Calculated properties

a-InGaZnO (In:Ga:Zn = 3:2:1), 13 O atoms (those within 4 Å of the defect) at an O vacancy holding one H (charge +1; as H on metal; the missing O was bonded to 2 In and 1 Ga; nearest metals In at 1.9 Å, In at 2.1 Å, Ga at 2.7 Å, Ga at 3.1 Å and Ga at 3.4 Å) / r2SCAN (remark: not checked against measurements; a learned potential made the glass; without the cell's charged background, about 0.2 eV higher per unit of positive charge) / mean initial-state O 1s binding-energy shift (relative to the same atoms without the defect) -0.01 eV
amorphous In-Ga-Zn oxide (In:Ga:Zn = 2:1:2), 9 O atoms (those within 4 Å of the defect) at interstitial H (charge -1; as H on metal; nearest metals Zn at 1.6 Å, In at 2.1 Å, In at 2.6 Å, In at 3.0 Å and In at 3.4 Å) / r2SCAN (remark: not checked against measurements; a learned potential made the glass; usually not the lowest form at this charge; without the cell's charged background, about 0.2 eV higher per unit of positive charge) / mean initial-state O 1s binding-energy shift (relative to the same atoms without the defect) -0.20 eV
In-Zn-O in the amorphous phase (In:Zn at. ratio 1:3), 15 O atoms (those within 4 Å of the defect) at an O vacancy holding one H (charge -1; as H on metal; the missing O was bonded to 1 In and 3 Zn; nearest metals Zn at 1.5 Å, Zn at 1.9 Å, In at 2.2 Å, Zn at 2.7 Å and Zn at 2.9 Å) / r2SCAN (remark: not checked against measurements; a learned potential made the glass; it may ionize in a larger cell; metals trap two of the electrons, and in HSE06 such forms are almost never as stable as charge +1; without the cell's charged background, about 0.2 eV higher per unit of positive charge) / mean initial-state O 1s binding-energy shift (relative to the same atoms without the defect) -0.10 eV
amorphous In-Zn oxide (In:Zn = 1:2), 10 non-hydroxyl O atoms (those within 4 Å of the defect) at interstitial H (charge -1; as a hydroxyl; nearest metals Zn at 2.5 Å, Zn at 2.6 Å, Zn at 2.7 Å, Zn at 2.8 Å and Zn at 2.9 Å) / r2SCAN (remark: not checked against measurements; a learned potential made the glass; it may ionize in a larger cell; metals trap two of the electrons, and in HSE06 such forms are almost never as stable as charge +1; includes a lasting rearrangement of the glass; without the cell's charged background, about 0.2 eV higher per unit of positive charge) / mean initial-state O 1s binding-energy shift (relative to the same atoms without the defect) 0.02 eV
In-Ga-O in the amorphous phase (In:Ga at. ratio 3:1), 11 O atoms (those within 4 Å of the defect) at an O vacancy (charge +2; the missing O was bonded to 2 In and 1 Ga; nearest metals Ga at 2.3 Å, In at 2.5 Å, In at 2.5 Å, Ga at 2.6 Å and In at 2.9 Å) / r2SCAN (remark: not checked against measurements; a learned potential made the glass; without the cell's charged background, about 0.2 eV higher per unit of positive charge) / mean initial-state O 1s binding-energy shift (relative to the same atoms without the defect) 0.26 eV
amorphous In-Ga-Zn oxide (In:Ga:Zn = 5:1:3), 96 O atoms, defect-free, quenched sample 5 / r2SCAN (remark: not checked against measurements; a learned potential made the glass) / mean initial-state O 1s binding-energy shift (of the 15 bonded to 4 In, relative to the mean of all) 0.03 eV / mean initial-state O 1s binding-energy shift (of the 7 bonded to 1 In, 1 Ga and 1 Zn, relative to the mean of all) -0.22 eV / mean initial-state O 1s binding-energy shift (of the 6 bonded to 1 In, 1 Ga and 2 Zn, relative to the mean of all) 0.11 eV / mean initial-state O 1s binding-energy shift (of the 3 bonded to 1 In and 3 Zn, relative to the mean of all) 0.00 eV
In2O3 (amorphous), 15 O atoms (those within 4 Å of the defect) at an O vacancy holding one H (charge +1; as H on metal; the missing O was bonded to 4 In; nearest metals In at 2.3 Å, In at 2.4 Å, In at 2.5 Å, In at 2.5 Å and In at 3.0 Å) / r2SCAN (remark: not checked against measurements; a learned potential made the glass; without the cell's charged background, about 0.2 eV higher per unit of positive charge) / mean initial-state O 1s binding-energy shift (relative to the same atoms without the defect) 0.09 eV
In-Ga-O in the amorphous phase (In:Ga at. ratio 1:1), 13 O atoms (those within 4 Å of the defect) at interstitial H (charge -1; as H on metal; nearest metals Ga at 1.5 Å, Ga at 1.7 Å, Ga at 2.9 Å, In at 3.0 Å and In at 3.3 Å) / r2SCAN (remark: not checked against measurements; a learned potential made the glass; usually not the lowest form at this charge; without the cell's charged background, about 0.2 eV higher per unit of positive charge) / mean initial-state O 1s binding-energy shift (relative to the same atoms without the defect) -0.06 eV